Calculations on polar orthorhombic (Pca21) HfO2 with Sc on 6.25% of the cation sites and compensating vacancies on 1.56% of the O sites (clamped to the polar phase's (001) plane at +3% biaxial strain, in its own lowest orientation, one quasi-random Hf30Sc2O63 cell) with r²SCAN+rVV10 yield a mean Bader charge of Sc of 2.12 e, a mean Bader charge of Hf of 2.73 e and a mean Bader charge of O of -1.37 e.

Calculations on polar Pca2₁ ZrO₂ containing Sc on 12.5% of cation sites together with compensating O-site vacancies on 3.12% of O sites (0% biaxial strain relative to the polar phase's (111) plane, lowest-energy orientation for this phase, one Zr₂₈Sc₄O₆₂ SQS cell) with r²SCAN+rVV10 (remark: the best-oriented polar phase is strongly distorted) yield a mean Bader charge of Sc of 2.12 e, a mean Bader charge of Zr of 2.68 e and a mean Bader charge of O of -1.35 e.

Calculations on Sc/V-codoped Hf₀.₅Zr₀.₅O₂ in the antipolar Pbca phase, 9.38 cation% Sc and 9.38 cation% V (fully relaxed, single Hf₁₃Zr₁₃Sc₃V₃O₆₄ SQS) with r²SCAN+rVV10 yield a mean Bader charge of Sc of 2.13 e, a mean Bader charge of Hf of 2.72 e, a mean Bader charge of Zr of 2.69 e, a mean Bader charge of V of 2.34 e and a mean Bader charge of O of -1.31 e.